| crystal | space group | theory | remark | average electron effective mass [m_e] |
|---|---|---|---|---|
| Ca₂AlAsO₆ | Fm3̄m, #225 | DFT-LDA | - | 0.39 |
| Cs₂ZnCl₄ | I4/mmm, #139 | DFT (PBEsol) | - | 0.53 |
| Mg₃HfZr₂Ir₃Al₃ | Imm2, #44 | vdW-DF3-opt1 | doubtful | 1.16 |
| NaBaAlH6 | F-43m | DFT (PBEsol) | - | 0.41 |
| MgZn3STe3 | Pmm2 | r2SCAN meta-GGA | - | 0.17 |
| BeZnTe₂ | Cm, #8 | HLE17 | doubtful | 0.31 |
| B₂Al₂NAs₃ | C2, #5 | HISS | - | 0.28 |
| Sn₄Se₇S | Cm, #8 | r²SCAN+rVV10 | doubtful | 0.31 |
| CaZrO₃ | R3̄, #148 | DFT (PBEsol) | - | 1.82 |
| CuAl₂BiSe₂ | I4̄m2, #119 | TASK | - | 0.15 |
| CdBiSbF₈ | Cm, #8 | TM | - | 1.17 |
| Na₂LiZr₃Rh₃Sn₃ | Imm2, #44 | DFT (PBEsol) | doubtful | 1.85 |
| Sr₂LuFeO₆ | Fm3̄m, #225 | r2SCAN meta-GGA | not the ground state | 0.87 |
| Cd₃Sc₃As₃SeS₂ | Cm, #8 | DFT-LDA | - | 0.21 |
| Ga₅As₄P | Imm2, #44 | MS-B86bl | - | 0.05 |
| Ba₄CaTe₅ | I4/mmm, #139 | BLYP | doubtful | 0.41 |
| AgIn₄AlTe₈ | P4̄2m, #111 | r2SCAN meta-GGA | - | 0.14 |
| AgScSiSe₄ | I4̄, #82 | MS1 | - | 0.81 |
| Ba₃HfSn₂O₉ | P3̄m1, #164 | DFT (PBEsol) | - | 0.30 |
| CsMgSbCl₆ | P312, #149 | v2-sregTM | - | 1.40 |
| CaGe₂Br₆ | R3̄m, #166 | SOGGA | - | 0.39 |
| Li₂TiO₃ | Cmmm, #65 | DFT (PBEsol) | - | 0.88 |
| K4Br2IClF4 | Amm2 | HSE06 hybrid DFT | - | 1.13 |
| YInSe₃ | Pnma, #62 | DFT (PBEsol) | - | 0.34 |